AlP6Sb5 [#6] / LDA (remark: doubtful: it includes the strain energy of another functional's geometry) / enthalpy of formation: 0.05 eV atom⁻¹
N7Ti4Zr3 [#71] / PBE / longest center-to-vertex distance in the Ti coordination polyhedron: 2.219 angstrom
MgO2Zn [#156], (0001) plane strained biaxially by +2%, remaining dimensions unchanged / rigid-ion Morse (force field) / strain energy: 8.744 meV atom⁻¹ / mean in-plane normal stress in the tension-positive convention: 5.677 GPa
AlGa3O6 [#8], biaxial ε_∥ = +0.5%, (100) plane / PBE / strain energy: 0.334 meV atom⁻¹ / mean in-plane normal stress in the tension-positive convention: 1.183 GPa
Ca2O6TiZr [#225] / GW (G0W0 from PBE) / calculated bandgap energy: 4.09 eV
MoNiSi [#216], at the lattice parameters of NbNiSi / PBE / calculated bandgap energy: 0.00 eV
Ta5VC3N3 [Imm2] / PET-OMat-S (machine-learned potential) / G_VRH: 158.8 GPa / polycrystalline Young's modulus (Hill): 400.9 GPa / ν_H: 0.263 / longitudinal acoustic velocity (polycrystalline average): 6.324 km/s / transverse sound velocity v_t of the polycrystalline aggregate: 3.588 km/s / θ_D^el: 524.7 K
C3Ge3Si2 [#6] / PBEsol / shortest C nearest-neighbour distance: 1.548 angstrom / longest center-to-vertex distance in the C coordination polyhedron: 2.039 angstrom